Simulation summary

Crystal & Space group & Case & Method & Remark & Mean density of states in a window of roughly ±0.4 eV centred on E$_F$ [states/eV per atom] \\
\hline
Ti2MoPt & P4/mmm & - & HSE & - & 0.489 \\
La$_8$As$_3$P$_3$N & #166 & neutral missing arsenic atom, 30-atom cell & LDA & - & 0.583 \\
Hf$_3$TaAl$_2$C$_2$ & #156 & scandium substituting for hafnium (site 2 of 3), 1 in 12 & MS-PBEl & - & 0.337 \\
Zr$_3$IrRhAuZn$_3$ & #143 & neutral missing zinc atom, 27-atom cell & r²SCAN & - & 0.577 \\
TaW$_3$SSe$_7$ & #8 & neutral missing tungsten atom (next to 2 S and 4 Se), 24-atom cell & HSE06+D3(BJ) & doubtful: the average over energy may be far from the value at the Fermi level itself, and can even change the other way & 0.214 \\
NbRu2Al & Fm-3m & Mg substituting for Al, 1 in 8 & BEEF-vdW & - & 0.273 \\
CaCu$_6$As$_2$ & #123 & - & HSEsol & - & 0.247 \\
In$_2$BiSbS$_4$ & #10 & - & HSE & - & 0.138 \\